Simulation summary

Si: the Si(001) surface with 2 F and 2 O added, structure 093bf7 | PBEsol | energy from the start 0.20 eV
HfO2: polar orthorhombic HfO2 with 1 Si, 1 Y and 1 H added, and 2 Hf removed, structure 9c29ad | DFT-r2SCAN | energy from the start -0.56 eV
Al2O3: α-Al2O3 with 1 Cl and 1 N added, and 3 O removed, structure 4f1c10 | DFT-r2SCAN | energy from the start -0.08 eV
MoS2: monolayer MoS2 with 2 O and 1 H added, and 1 Mo removed, structure c7548f | PBEsol | energy from the start -4.30 eV
Ru: the Ru(0001) surface with 3 N and 2 H added, structure 9309a4 | PBEsol | energy from the start -0.20 eV
SiO2: α-quartz with 1 O and 3 H added, and 1 Si removed, structure ae33c9 | DFT-r2SCAN | energy from the start -11.61 eV
SiC: 4H-SiC with 2 Al, 1 C and 1 N added, and 2 Si removed, in charge state −2, structure 50d97c | PBEsol | energy from the start -3.61 eV
ZrO2: monoclinic ZrO2 with 1 Nb added, and 2 O and 1 Zr removed, in charge state +2, structure 3f1808 | PBEsol | energy from the start 0.21 eV